First-principles data

Formula  Symmetry  Case  observed  Functional  Remark  Result
trigonal Ga<sub>2</sub>AlP<sub>3</sub>  P3m1  -  -  GFN1-xTB (tight binding)  without LO-TO splitting  highest optical phonon frequency at Γ 379 cm^-1
tetragonal CdZn<sub>4</sub>S<sub>5</sub>  I-4m2  -  -  GGA-PBEsol  -  min. optical phonon freq. at Γ (imag. as negative) 55.22 cm^-1
rhombohedral Ge<sub>2</sub>BiSbS<sub>5</sub>  R3m  +4.5% [1-100] uniaxial strain, lateral dimensions fixed  -  rev-vdW-DF2  -  theoretical bandgap 0.00 eV
hexagonal HgZnSe<sub>2</sub>  P6<sub>3</sub>mc  -  -  MACE-MPA-0+D3(BJ) (machine-learned potential)  -  C<sub>44</sub> 12.47 GPa; Poisson's ratio (Hill) 0.371; polycrystalline longitudinal elastic wave velocity v<sub>l</sub> 3.287 km s⁻¹; polycrystalline transverse sound velocity 1.488 km s⁻¹; θ<sub>D</sub>^el 168.7 K
tetragonal ThPt<sub>2</sub>Si<sub>2</sub>  I4/mmm  -3.6% biaxial (100) strain at constant perpendicular cell length  -  GGA-PBEsol  without LO-TO splitting  highest optical phonon frequency at Γ 521 cm^-1
orthorhombic SrCO<sub>3</sub> (strontium carbonate)  Pnma  -  -  GGA-PBEsol  -  theoretical lowest direct bandgap 4.515 eV
monoclinic W<sub>4</sub>S<sub>3</sub>Se<sub>5</sub>  Cm  Cm configuration, 55% heteroatomic pairs  -  GGA-PBE  doubtful: it includes the strain energy of another functional's geometry  E − E(Cm order, 50% unlike pairs) -1.195 meV atom⁻¹
In3TeSeS  #8  -  -  PBE+D3(BJ)  -  CBM effective mass 0.10 m0
monoclinic HfTaNb<sub>2</sub>N<sub>4</sub>  P2/m  pressure: 5 GPa  -  r²SCAN  -  d<sub>max</sub> from Hf to its first coordination shell 2.188 Å; (V − V<sub>0</sub>)/V<sub>0</sub> -1.543 %
hexagonal MgZnO<sub>2</sub>  P-6m2  +0.8% uniaxial strain parallel to [0001]  -  GGA-PBEsol  -  average Poisson strain -0.236 %
Cu2InAlO4  P-3m1  +1.6% biaxial strain in the (0001) plane  -  RPBE  doubtful  hole effective mass m<sub>h</sub>* harmonically averaged over directions 3.175 m0
rhombohedral B<sub>2</sub>NP  R3m  +0.8% (11-20) biaxial strain  -  GFN1-xTB (tight binding)  -  volume per atom 9.1 Å3/atom
InGaAl2Sb4  Cm  -0.5% uniaxial strain along [001]  -  PET-OMat-S (machine-learned potential)  -  volume per atom 31.6 Å3/atom
Al3TeSeS  -  sheet  -  rSCAN  -  EA 3.81 eV
hexagonal Nb<sub>4</sub>VN<sub>5</sub>  P-6m2  -  -  GGA-PBEsol  -  volume per atom 10.2 Å3/atom
zinc-blende molybdenum mononitride  -  -  MoN (phase not stated): formation enthalpy = -70 kJ/mol  GGA-PBEsol  -  formation energy -0.22 eV/atom
hexagonal ScFeGe  P-62m  -  -  GGA-PBE  -  total magnetic moment per atom 0.60 μ_B/atom
CsLaSi4  Pmmm  -  -  GGA-PBEsol  -  volumetric mass density 3.918 g/cc; mean nearest-neighbour (NN) spacing 2.706 Å; unit-cell edge length a 3.928 Å; b 4.418 Å; c 9.380 Å; mean Cs-site bond distance (CN = 16) 3.943 Å
hexagonal YAgO<sub>3</sub>  P6<sub>3</sub>cm  pressure: 4 GPa  -  optB88-vdW  -  theoretical bandgap 0.00 eV
cubic Cd<sub>4</sub>TeS<sub>3</sub>  P-43m  +1.6% uniaxial strain parallel to [111]  -  LDA  -  hole effective mass m<sub>h</sub>* harmonically averaged over directions 0.168 m0; strain energy per atom 1.364 meV atom⁻¹; uniaxial tensile stress (negative in compression) 1.047 GPa
orthorhombic CsGe<sub>3</sub>P<sub>3</sub>  Pmc2<sub>1</sub>  -  -  GGA-PBE  -  CBM effective mass 0.51 m0
orthorhombic LuNbO<sub>4</sub> (lutetium niobate)  Cmmm  -  -  GGA-PBEsol  doubtful: it includes the strain energy of another functional's geometry  formation energy -3.08 eV/atom
WSSe  -  atomically thin sheet, in-plane ε<sub>xx</sub> = ε<sub>yy</sub> = -1.6%  -  PET-MAD-S 1.6 (machine-learned potential)  -  min. optical phonon freq. at Γ (imag. as negative) 187.6 cm^-1
rhombohedral Co<sub>3</sub>Ir<sub>2</sub>Si<sub>10</sub>  R-3m  -  -  GGA-PBEsol  -  unit-cell edge length a 3.827 Å; c 48.07 Å; volumetric mass density 6.881 g/cc; mean nearest-neighbour (NN) spacing 2.300 Å; shortest bond length from Ir to its first coordination sphere 2.417 Å; d<sub>max</sub> from Ir to its first coordination shell 2.521 Å
monoclinic Ba<sub>3</sub>Sn<sub>2</sub>As<sub>4</sub>  P2<sub>1</sub>/c  +2.4% uniaxial strain parallel to [001]  -  LDA  -  hole effective mass m<sub>h</sub>* harmonically averaged over directions 1.246 m0; strain energy per atom 2.767 meV atom⁻¹; uniaxial tensile stress (negative in compression) 1.203 GPa
monoclinic AgAl<sub>5</sub>  C2/m  -  -  GGA-PBE  -  theoretical bandgap 0.00 eV
monoclinic Hg<sub>4</sub>Zn<sub>2</sub>Se<sub>3</sub>Te<sub>3</sub>  Pm  +3% biaxial (100) strain at constant perpendicular cell length  -  PET-OMat-S (machine-learned potential)  -  strain energy per atom 15.02 meV atom⁻¹; mean in-plane stress σ<sub>∥</sub> (positive = tensile) 2.381 GPa
yuanjiangite (AuSn)  -  -  -  GGA-PBE  -  near-Fermi-level density of states (DOS, window half-width ≈ 0.2 eV) 0.336 states/eV per atom; mean Fermi speed 11.32 10⁵ m/s
monoclinic Ga<sub>2</sub>AlPAs<sub>2</sub>  Pm  -  -  HSE06+D3(BJ)  -  theoretical bandgap 2.10 eV
perovskite RbMnF3  Pm-3m  -1% biaxial strain in the (001) plane  -  GGA-PBEsol  doubtful  hole effective mass m<sub>h</sub>* harmonically averaged over directions 2.792 m0
Zn2PCl  P3m1  +3% biaxial strain in the (0001) plane  -  r2SCAN+D3(BJ)  -  strain energy per atom 16.71 meV atom⁻¹; mean in-plane stress σ<sub>∥</sub> (positive = tensile) 3.995 GPa
monoclinic PdNiGe<sub>2</sub>  P2<sub>1</sub>/m  -2.25% [010] uniaxial strain, lateral dimensions fixed  -  GGA-PBE  -  near-Fermi-level density of states (DOS, window half-width ≈ 0.2 eV) 0.344 states/eV per atom